DFT results

(1 0 0)-oriented orthorhombic MnCoSi surface (Pnma), 5.6 Å film | DFT-PBEsol | surface energy per unit area 2.5 J/m^2
(0 0 1)-oriented monoclinic InGaO$_3$ surface (C2/m), 17.7 Å film | r2SCANh | calculated band gap E$_g$ 1.9 eV [experiment: bulk InGaO3 (β-Ga2O3 type, C2/m): band gap = 3.3 eV (approximate)]
monoclinic Ag$_2$ZnSnO$_4$ (C2/m) | DFT (LDA) (remark: doubtful: it includes the strain energy of another functional's geometry) | formation energy per atom -1.1 eV per atom
rhombohedral ordered ZnS$_{0.5}$Se$_{0.5}$ (R3m), neutral vacant Zn site (next to 3 S and 1 Se), 28-atom cell, from the pure elements | DFT-PBE (remark: doubtful: it includes the strain energy of another functional's geometry) | E$_{form}$ 3.4 eV
(1 0 1)-oriented tetragonal Ni$_3$Zn$_2$Al surface (P4/mmm), 8.0 Å film | DFT-PBE | mean nearest-neighbour (NN) spacing 2.447 Å | distance between the top and bottom atomic planes of the slab 6.914 Å | minimum atomic pair distance r$_{min}$ 2.392 Å
hcp Co (P63/mmc) | DFT-PBE | net spin moment 1.6 Bohr magnetons per atom [experiment: saturation moment per atom = 1.72 μB (bulk)]
trigonal In$_2$GaAs$_3$ (P3m1), Si atom occupying an In lattice site (site 1 of 2), 1 in 8 | PET-OMat-S (machine-learned potential) | substitution energy E$_{sub}$ 0.6 eV
HfZrO4 (P21/m), (010) surface, 7.2 Å film | DFT-PBE | electron affinity χ 2.3 eV
tetragonal ordered Mg$_{0.5}$Zn$_{0.5}$O (I4$_1$/amd) | rigid-ion Morse (force field) | average volume per atom 9 Å³ per atom
WMoO6 (P4mm), Nb substituting for W, 1 in 4 | vdW-DF-C09 (remark: doubtful: the cell's symmetry or starting geometry may have kept it from a lower structure) | total magnetic moment per cell 0.000 Bohr magnetons | largest local magnetic moment (spin contribution) 0.000 Bohr magnetons
Ru2GaP (P21), (100) surface, 14.3 Å film | DFT-PBEsol | E$_{vac}$ − E$_F$ 4.6 eV
TiC, (001) film, about 9 Å thick, with Hf for the outermost Ti | PW91 | E$_{vac}$ − E$_F$ 3.9 eV